Simulation summary

tetragonal Mn1 V8 (No. 139), (310) facet, terminated by half a plane of V<sub>2</sub>Mn, with 3 V beneath / DFT-r2SCAN / outer atoms move out from slab middle (Mn): 0.15 Å
monoclinic SrCu(OH)<sub>4</sub>·H<sub>2</sub>O (No. 13), (100) facet, terminated by half a plane of O, with H and H beneath, from the bulk band edges / DFT-r2SCAN / ionization potential: 4.93 eV
monoclinic Ba1 C2 Ca1 O6 (No. 11), (10-1) facet, O-terminated, with BaCO beneath, from the bulk band edges / DFT-r2SCAN / electron affinity: 0.41 eV
orthorhombic Cs1 Mn1 Se3 Sm1 (No. 63), (021) facet, terminated by half a plane of Sm, with Se beneath, from the bulk band edges / DFT-HSE06 (remark: 4f levels left out) / electron affinity: 1.67 eV
monoclinic Ag2 F6 Ni1 Sr1 (No. 14), (10-1) facet, F-terminated, with F, F and Ag beneath, from the bulk band edges / r2SCAN+U / electron affinity: 3.58 eV
tetragonal In1 Mn1 Pd6 (No. 123), (100) facet, MnPd<sub>2</sub>In-terminated, with 4 Pd beneath and, on the other side, terminated by 4 Pd, with MnPd<sub>2</sub>In beneath / DFT-r2SCAN / mean surface energy: 1.55 J/m² / mean tensile surface stress averaged over directions: 2.0 N/m
tetragonal Al2 Pd5 Y1 (No. 139), (001) facet, YPd-terminated, with 2 Pd beneath / DFT-r2SCAN / work function: 3.80 eV
alpha-quartz SiO<sub>2</sub> (No. 154), hydrogen–phosphorus defect pair (H<sub>i</sub>–P<sub>Si</sub>) / DFT-HSE06 (remark: P_Si–H_i(+2) is lower with its parts further apart) / binding energy (positive if they attract) (P_Si(+1) + H_i(+1) → P_Si–H_i(+2)): -1.70 eV
YPdGa (Pnma), (001) surface, ending in Y over Pd / DFT-r2SCAN / surface energy: 1.56 J/m²
tetragonal F1 Na5 Nd4 O16 Si4 (No. 82), magnesium at the neodymium position (Mg<sub>Nd</sub>) / r2SCAN with HSE06 band edges (remark: further charges may be stable) / unpaired electrons outside 4f shells (charge 0): 1 / unpaired electrons outside 4f shells (charge -1): 0.00
Ca3WO6 (R-3) / r2SCAN with HSE06 band edges (remark: only lower bounds) / p type limit above valence band: 1.10 eV / n type limit below conduction band: -0.04 eV
cristobalite-like BPO<sub>4</sub>, chlorine at the oxygen position (Cl<sub>O</sub>), optimal growth conditions for forming the defect / r2SCAN with HSE06 band edges / formation energy with Fermi level in mid gap: 2.67 eV
monoclinic Cr1 S6 Sb2 (No. 12) / r2SCAN+rVV10 / nearest neighbours (Cr–S): 2.40 Å / nearest neighbours (Sb–S): 2.49 Å
NdBi2O4Br (P4/mmm), O vacancy, in the growth that favours it most / r2SCAN with HSE06 band edges (remark: further charges may be stable) / formation energy with Fermi level at valence band top (charge +2): -2.95 eV / formation energy with Fermi level at valence band top (charge +1): -0.84 eV / formation energy with Fermi level at valence band top (charge 0): 1.30 eV
orthorhombic Nb2 Si1 (No. 62), (100) facet, terminated by half a plane of Si, with Nb beneath / DFT-r2SCAN / tensile surface stress averaged over directions: 3.6 N/m
L10 VIr, (001) facet, V-terminated, with Ir beneath / DFT-r2SCAN / work function: 4.28 eV